DFT results

## R3m RbIO3(11-20) on R3c BiAlO3(11-20)
r²SCAN+rVV10 with HSE06 band edges results
remark: this method missed its lab check
conduction-band edge of RbIO$_{3}$ above that of BiAlO$_{3}$: -0.37 eV

## tetragonal Sc$_{2}$MgMn (P4/mmm, #123)
r²SCAN + SOC results
manganese orbital moment m$_{orb}$ for S ∥ c: 0.010 Bohr magnetons
orbital moment of Mn for a-axis magnetisation: 0.010 Bohr magnetons

## orthorhombic OsSb$_{2}$ (Pnnm, #58), recoil-free γ-ray resonance absorption by osmium-189
DFT-r2SCAN results
quadrupole coupling eQV_zz at the Os site: 25.16 mm/s
zz component of the Os electric-field-gradient tensor in its principal axis system: 35.3 ×10²¹ V/m²
Os quadrupolar asymmetry parameter η$_{Q}$: 0.61

## triclinic Sr$_{6}$Cr$_{2}$RuO$_{12}$ (P-1, #2)
r²SCAN + SOC results
Cr orbital moment for magnetization along [1 0.07 −0.57]: -0.045 Bohr magnetons
Ru orbital moment for magnetization along [1 0.07 −0.57]: -0.007 Bohr magnetons
Cr orbital moment for magnetization along [0.10 1 0.34]: -0.039 Bohr magnetons
Ru orbital moment for magnetization along [0.10 1 0.34]: -0.011 Bohr magnetons

## orthorhombic Y$_{2}$PtAuGa$_{4}$ (Amm2, #38), recoil-free γ-ray resonance absorption by gold-197
DFT-r2SCAN results
ΔE$_{Q}$(Au): 0.97 mm/s
zz component of the Au electric-field-gradient tensor in its principal axis system: 8.93 ×10²¹ V/m²
Au quadrupolar asymmetry parameter η$_{Q}$: 0.42

## orthorhombic LaPt$_{2}$Ge (Pnma, #62)
DFT-r2SCAN results
zz component of the Pt electric-field-gradient tensor in its principal axis system: -21.9 ×10²¹ V/m²
Pt quadrupolar asymmetry parameter η$_{Q}$: 0.68

## triclinic TlCaFe$_{2}$Br$_{8}$ (P1, #1)
r²SCAN+U+rVV10 results
net magnetization: 0.00 μB/atom

## tetragonal Sr$_{2}$Ag$_{7}$Ga (P-4m2, #115)
DFT-r2SCAN results
shear modulus μ: 7.1 GPa
E-modulus: 20.4 GPa
elastic anisotropy index Aᵁ: 0.93